Simulation summary

At the r²SCAN+U level, Cu2 O2 Pd1 [#10] shows a net spin moment of 0.00 μB/atom.
According to r²SCAN+rVV10, Ba1 Bi2 [#63] has a net spin moment of 0.00 μB/atom.
At the r²SCAN+rVV10 level, Ga1 In3 Sb4 [#215] shows a net spin moment of 0.00 μB/atom.
According to r²SCAN, O9 Pb1 Sr2 Zr3 [#62] has a net spin moment of 0.00 μB/atom.
At the r²SCAN level, calcium monocarbide (CaC) [#71] shows a net spin moment of 0.00 μB/atom.
At the r²SCAN level, Mn1 Nb1 S6 Ta2 [#2] (remark: the magnetic order is undecided) shows a net spin moment of 0.00 μB/atom.
At the r²SCAN level, Al4 B2 Mo2 Ru1 [#47] shows a net spin moment of 0.00 μB/atom.
At the r²SCAN+rVV10 level, As1 Ge1 In1 Sn1 [#160] shows a net spin moment of 0.00 μB/atom.
At the HSE level, CaC2 [Pa-3] shows a net spin moment of 0.00 μB/atom.
At the r²SCAN+U level, NiTi2O5 [C2/c] shows a net spin moment of 0.00 μB/atom.
According to r²SCAN, Sc2SnN [P-3m1] has a net spin moment of 0.00 μB/atom.
According to r²SCAN+rVV10, vanadium(V) oxide (V2O5) [#129] has a net spin moment of 0.00 μB/atom.
According to r²SCAN+U, copper(II) hexafluorotitanate (CuTiF6) [#2] has a net spin moment of 0.00 μB/atom.
At the r²SCAN level, Co3 O8 Ti1 [#14] (remark: the magnetic order is undecided) shows a net spin moment of 0.25 μB/atom.
At the HSE level, Ca1 Cs2 H4 [#139] shows a net spin moment of 0.00 μB/atom.
At the r²SCAN level, Hf3ZrB4 [Pm] shows a net spin moment of 0.00 μB/atom.